caesium aluminate [P2/m, #10] | r2SCAN meta-GGA | calculated density 4.53 g/cm3
Ag2ReCl6 [R-3] | HSE06+D3 | theoretical direct gap E_g^dir 2.67 eV | calculated density 5.03 g/cm3
Li4MnFe3O8 [C2/m, #12] | r2SCAN+U | calculated density 4.29 g/cm3 | formation energy ΔE_cp relative to the most competing phases 34 meV/atom
Na3CuC4 [R32, #155] | r2SCAN meta-GGA | magnetic moment per atom 0.00 μ_B/atom